DFT results

Crystal & Symmetry & System & Method & Remark & Result \\
\hline
RbAgNa2SeS & Imm2 & on the lattice of RbKNa2SeS & r2SCAN meta-GGA & - & computed direct band gap 1.015 eV \\
TaNb2Si3C6 & P3m1 & - & PET-MAD-S 1.6 (machine-learned potential) & - & elastic stiffness c44 73.82 GPa; polycrystalline Poisson's ratio ν (Hill average) 0.278; polycrystalline longitudinal sound velocity 7.634 km s⁻¹; S-wave velocity of the polycrystalline material 4.231 km s⁻¹; Debye temperature from elastic constants 608.7 K \\
tetragonal Cs$_2$Mg$_2$PAs & P4mm, No. 99 & - & PBEsol on HSE06 bands + SOC & doubtful: differences from other cells or methods may come from unequal k-meshes, smearings or other settings & 300 K hole mobility μ$_p$, avg. over crystal directions 19.37 cm²/Vs; hole drift mobility μ$_p$ (⊥ c, T = 300 K) 27.84 cm²/Vs; μ$_h$ along c at room temperature 2.424 cm²/Vs \\
In4P3Sb & Amm2 & - & HSE06 hybrid DFT & - & average volume per atom 27.9 Å^3/atom \\
NiAs-type aluminum phosphide & - & - & DFT-LDA & - & average volume per atom 15.7 Å^3/atom \\
tetragonal MnCo$_3$Ga$_4$ & P4/mmm, No. 123 & [001] axis strained uniaxially by +2% & r2SCAN meta-GGA & - & a 2.854 angstrom; unit-cell edge length c 11.93 angstrom; calculated density 8.729 g/cm^3; average nearest-neighbor distance 2.486 angstrom; minimum first-shell distance around Ga 2.459 angstrom; distance from Ga to its farthest first-shell neighbor 2.854 angstrom \\
Hf2WAl3 & R-3m & - & r2SCAN meta-GGA & - & ρ$_{0λ}$ along c 9.957 10⁻¹⁶ Ω m² \\
orthorhombic Co$_2$WSi$_6$ & C222, No. 21 & - & GGA-PBEsol & without LO-TO splitting & highest Γ-point phonon frequency 447 cm^-1 \\
orthorhombic PdPtSi$_2$ & Pmn2$_1$, No. 31 & same cell size and shape as CoPtSi$_2$ & LAK & - & computed band gap 0.00 eV \\
tetragonal Sr$_3$CaBr$_8$ & I4/mmm, No. 139 & - & r2SCAN meta-GGA & without LO-TO splitting & highest Γ-point phonon frequency 153 cm^-1 \\
monoclinic Ge$_4$S$_2$SeTe & Cm, No. 8 & at 1 GPa & MACE-MPA-0 (machine-learned potential) & without LO-TO splitting & highest Γ-point phonon frequency 242 cm^-1 \\
monoclinic TiV$_2$C$_2$ & C2/m, No. 12 & - & HSE12s & - & DOS within ~0.4 eV of E$_F$ 0.301 states/eV per atom; highest Γ-point phonon frequency of the simulation cell 751.2 cm^-1 \\
Al2PAs & P21/m & - & GAM & - & computed direct band gap 0.805 eV \\
TiIr5P & P4/mmm & on the lattice of TiPt5P & r2SCAN meta-GGA & - & DOS within ~0.2 eV of E$_F$ 0.524 states/eV per atom \\
tetragonal PdCu$_4$ & I4/m, No. 87 & - & HSE06 hybrid DFT & - & DOS within ~0.2 eV of E$_F$ 0.245 states/eV per atom; polycrystalline shear modulus in the Voigt-Reuss-Hill approximation 43.08 GPa; Young's modulus E in the Hill approximation 116.9 GPa; elastic stiffness c11 184.4 GPa; elastic stiffness c12 104.4 GPa; elastic stiffness c13 120.8 GPa \\
hexagonal FeB$_2$ (iron diboride) & P6/mmm, No. 191 & - & GGA-PBEsol & without LO-TO splitting & highest Γ-point phonon frequency 808 cm^-1 \\
monoclinic CsKWO$_2$F$_4$ & Cm, No. 8 & +3% biaxial strain parallel to (001) & HSE06+BSE & - & E$_b$^exc of the direct-exciton ground state 3.370 eV \\
hexagonal LaIr$_3$Rh$_2$ & P6/mmm, No. 191 & - & optB88-vdW & - & average volume per atom 17.9 Å^3/atom \\
AgIn2AsTe2 & I-4m2 & - & HSE12s & - & lowest optical phonon frequency at Γ (imaginary shown as negative) 33.29 cm^-1 \\
tetragonal CaSiO$_2$S & P4mm, No. 99 & - & MACE-MPA-0 (machine-learned potential) & - & bulk elastic modulus 129 GPa \\
cubic Ta$_3$PtN & Pm$\bar{3}$m, No. 221 & - & optB88-vdW+SOC & - & computed band gap 0.00 eV \\
triclinic K$_3$ZnF$_6$ & P$\bar{1}$, No. 2 & -3% biaxial strain parallel to (001) & GGA-PBEsol & - & lowest optical phonon frequency at Γ (imaginary shown as negative) 49.12 cm^-1 \\
tetragonal BeHgS$_2$ & I$\bar{4}$2d, No. 122 & - & GGA-PBEsol & - & formation energy per atom -0.63 eV atom⁻¹ \\
Li2Ga2S3Se & C2 & - & rVV10 & - & formation energy per atom -1.08 eV atom⁻¹ \\
orthorhombic Ti$_6$Mn$_3$TlSn$_2$ & Cmmm, No. 65 & - & HSE06 hybrid DFT & - & average volume per atom 16.1 Å^3/atom \\
YZrLi2 & Fm-3m & - & TM & - & formation energy per atom 0.32 eV atom⁻¹ \\
monoclinic La$_2$Lu$_2$PSbBi$_2$ & P2/m, No. 10 & - & r2SCAN meta-GGA & - & calculated density 8.100 g/cm^3; average nearest-neighbor distance 3.076 angstrom; a 7.699 angstrom; unit-cell edge length b 4.394 angstrom; unit-cell edge length c 7.721 angstrom; conventional unit cell angle β 109.9 ° \\
orthorhombic Ti$_3$Nb$_2$Zn & Cmmm, No. 65 & - & GGA-PBEsol & - & bulk elastic modulus 133 GPa \\
rhombohedral LiYSSe & R3m, No. 160 & - & DFT-LDA & - & average volume per atom 20.3 Å^3/atom \\
tetragonal TaNi$_3$Al$_2$ & P4/mmm, No. 123 & same cell size and shape as TaIr$_3$Al$_2$ & GGA-PBEsol & - & computed band gap 0.00 eV \\
cubic PdAl$_2$ & Fm$\bar{3}$m, No. 225 & - & GGA-PBEsol & - & DOS within ~0.2 eV of E$_F$ 0.385 states/eV per atom; ⟨v$_F$⟩ 10.59 10⁵ m/s \\
orthorhombic La$_2$Rh & Pnnm, No. 58 & - & GGA-PBEsol & - & DOS within ~0.4 eV of E$_F$ 0.995 states/eV per atom; polycrystalline shear modulus in the Voigt-Reuss-Hill approximation 15.83 GPa; Young's modulus E in the Hill approximation 42.31 GPa; highest Γ-point phonon frequency of the simulation cell 157.9 cm^-1; direction-averaged Drude plasma frequency 3.062 eV; directionally averaged resistivity–mean free path product 19.98 10⁻¹⁶ Ω m² \\